Cl loss from MoCl5* to give MoCl4* and Cl* on the Si-terminated (112) facet of tetragonal-phase MoSi2 already carrying 19.4 Mo adatoms per nm², 1.24 nm² of surface per periodic cell; rev-vdW-DF2 (remark: the saddle has no imaginary mode on a rigid slab; further bonds break past the saddle); Mo-Cl distance in the transition state (breaking bond): 3.03 Å; net Bader charge on the adsorbate in the transition state: -1.82 e; zero-point correction to the forward barrier: -0.01 eV
the reaction Mo((CH3)3CN)2Cl2* + Al* → Mo((CH3)3CN)2Cl* + AlCl* on Mo(110); rev-vdW-DF2 (remark: the barrier may be far too high, as the path may not begin at the reactant's lowest pose; an earlier saddle may be higher); Mo-Cl distance in the transition state (breaking bond): 3.97 Å; Cl-Al distance in the transition state (forming bond): 2.48 Å; magnitude of the transition state's imaginary frequency (rigid slab): 53 cm-1; net Bader charge on the adsorbate in the transition state: -1.85 e; zero-point correction to the forward barrier: -0.07 eV